Computed values

r2SCAN+rVV10 gives the reaction Mo(NtBu)2(NMe2)2 → Mo(NtBu)2(NMe2)* + NMe2* (Mo(NtBu)2(NMe2)2 = bis(tert-butylimido)bis(dimethylamido)molybdenum) at a full inhibitor layer of butylphosphonic acid (bound by BuPO3H2 → PC4H10O3* + ½ H2; 5.6 per nm²) on clean TiN(100) surface (1.78 nm² cell) (remark: not checked against measurements; a surface atom is drawn up, over an unknown barrier; from a constrained structure, not a true saddle; its electronic state is in doubt; the inhibitors move aside, over an unknown barrier) a transition-state energy (relative to the separated reactants) of 8.48 eV, an activation barrier (from the adsorbed state) of 9.08 eV and a shift of the transition-state energy by the inhibitor (inhibited less uninhibited surface, each at its best site) of 11.51 eV.
LAK on r2SCAN geometries predicts that a Zn atom (bonded to 4 O; 3.89 Å from the defect) at an O vacancy (charge +2; the missing O was bonded to 1 In, 1 Ga and 1 Zn; nearest metals Ga at 2.3 Å, Zn at 2.4 Å, In at 2.5 Å, Ga at 2.7 Å and Zn at 3.2 Å) in a-In–Ga–Zn–O with cation ratio In:Ga:Zn = 1:3:6 (remark: such values missed their lab check; a learned potential made the glass) has a quadrupole coupling C_Q of ⁶⁷Zn of 13.3 MHz.
HSE06 hybrid DFT predicts that lanthanum at the tantalum position (LaTa) in B-Ta₂O₅ (with the pure elements as reservoirs) (remark: a hybrid suits this metal reservoir poorly; not checked against measurements) has a formation energy with Fermi level in mid gap of 2.38 eV, a most stable charge with Fermi level in mid gap of -2 e, a formation energy with Fermi level at valence band top (charge +4) of -0.31 eV, a formation energy with Fermi level at valence band top (charge +2) of 1.19 eV, a formation energy with Fermi level at valence band top (charge 0) of 3.73 eV and a formation energy with Fermi level at valence band top (charge -2) of 7.14 eV.
r2SCAN meta-GGA predicts that H-covered hcp Ru(101̄0), coverage of one H atom per surface cell (cut with its top layer 0.78 Å above the next, 92 Å² surface cell) has a mean Ru-H bond length between added atoms and the substrate of 1.91 Å.
transition-state theory on optB88-vdW//r2SCAN+rVV10 predicts that butanethiol adsorbed on pristine Mo(110) (1.12 nm² cell, gas at 10 Pa) (remark: not checked against measurements) has a log10 of the equilibrium fractional coverage by the intact molecule, ignoring reactions (250 °C) of 0.0.
r2SCAN+rVV10//rev-vdW-DF2 gives Si-terminated IrSi(011) slab (axes b < a < c) carrying adsorbed CH₃NH₂ (remark: the same calculation in rev-vdW-DF2 missed its lab check on binding energies) a harmonic free energy of adsorption at 10 Pa (200 °C) of -0.54 eV, a harmonic free energy of adsorption at 10 Pa (300 °C) of -0.30 eV and a harmonic free energy of adsorption at 10 Pa (400 °C) of -0.05 eV.
ωB97M-V/SMD//B3LYP-D4 gives the aqueous cleavage of the Ge-Si bond of GeH2(SiH3)-SiH3 (a cluster model of SiGe) by HF2⁻ (3 further explicit waters, etchant at 1 mol/L, direct path with no adduct) (remark: this method missed its lab check) a Gibbs energy of the reactant complex relative to the separated reactants (25 °C) of 28.0 kJ/mol, a Gibbs energy of the transition state relative to the separated reactants (Ge-F forms, Ge-Si breaks and H transfer, 25 °C) of 159.7 kJ/mol and a Gibbs energy of the product complex relative to the separated reactants (25 °C) of 20.4 kJ/mol.
B3LYP-D4/C-PCM predicts that the second transition state in the aqueous oxidation of the Ga-N bond of Ga(OH)2(H2O)-NH2 (a cluster model of GaN) by H2O2 (3 further explicit waters, etchant at 1 mol/L, multistep oxidation; at this point: N-O forms, Ga-N breaks, O-O breaks and H transfer) has a Ga-N distance (bond to the leaving group) of 2.717 Å and a magnitude of the imaginary frequency of 482 cm-1.
rev-vdW-DF2 gives Al(N(CH3)2)(Me-amd) adsorbed on Al/Sc-terminated Al3Sc(111) (Me-amd: N,N'-dimethylacetamidinate) a C-C bond length within the adsorbate of 1.49 Å.
HSE06 ΔSCF on r2SCAN+rVV10 geometries predicts that an F atom (bonded to Si of the surface; one of 2 alike) of reacted F2 (split into 2 × F (on Si)) on 2×1-reconstructed Si(100) slab with both atoms of every dimer singly H-terminated (coverage 0.85 per nm²) (remark: not checked against measurements; other products may be lower) has a core-level F 1s binding-energy shift (relative to F bonded to F in gaseous F2) of -6.12 eV.
B2GP-PLYP-D3(BJ)//ωB97X-D3(BJ) predicts that the gas-phase dissociation YCl2(OMe) → YCl2 + OCH3 (remark: not checked against measurements) has a bond dissociation energy at 0 K of 5.05 eV.
HSE06-D3(BJ)//r2SCAN+rVV10 predicts that the reaction O-H* + AlMe2(OiPr) → O-AlMe2* + iPrOH (AlMe2(OiPr) = isopropoxodimethylaluminium) on Cu₂O(100) with a bridging OH density of 5.6 nm⁻², as a model of the native oxide on Cu (1.43 nm² cell) (remark: not checked against measurements) has a reaction energy (from the separated reactants to the adsorbed products) of -2.15 eV, a reaction energy (from the separated reactants to the separated products) of -0.86 eV and a desorption energy of the gaseous product of 1.29 eV.